First-principles data

amorphous InGaZnO4, O atom (bonded to 2 In, 1 Ga and 1 Zn; 3.55 Å from the defect) at interstitial H (charge +1; as a hydroxyl; nearest metals Ga at 2.5 Å, Zn at 2.6 Å, Zn at 2.7 Å, In at 2.7 Å and Zn at 3.1 Å)
functional: r2SCAN
remark: not checked against measurements; a learned potential made the glass; without the cell's charged background, about 0.2 eV higher per unit of positive charge; with the core hole its sign may differ
initial-state O 1s binding-energy shift (relative to its element's mean in the defect-free film): -0.45 eV
initial-state O 1s binding-energy shift (relative to the same atom without the defect): 0.04 eV

Cu₂P₇ in C2/m, no. 12
functional: r²SCAN+rVV10//rev-vdW-DF2
remark: not checked against measurements
harmonic enthalpy of formation at 298 K (from solid Cu and black phosphorus): -0.151 eV/atom

tetragonal (P42/nmc) HfO2, clamped to the polar phase's (111) plane at -1% biaxial strain, in its own lowest orientation
functional: r2SCAN
remark: not checked against measurements; the atoms moved further after the cell was relaxed, which leaves some stress
shortest edge of the pseudocubic cell: 5.046 Å
middle edge of the pseudocubic cell: 5.048 Å
longest edge of the pseudocubic cell: 5.207 Å

organosilicate glass (SiCOH) with two methyl groups to three Si (modelled as Si27C18O45H54), reaction Si-O + HBr → Si-Br + H-O of one molecule with one Si-O bond, at one 1.62 Å bond picked as typical, with the attacked Si bonded to 3 O and 1 C, and the leaving O to 2 Si at an angle of 150° to the bond, with the molecule beside it, before it reacts
functional: r²SCAN+rVV10
remark: the glass is a bond-switching model
distance from the attacked Si to the leaving O: 1.62 Å
distance from the attacked Si to the molecule's Br: 5.55 Å
distance from the molecule's Br to the transferred H: 1.43 Å
distance from the leaving O to the transferred H: 3.45 Å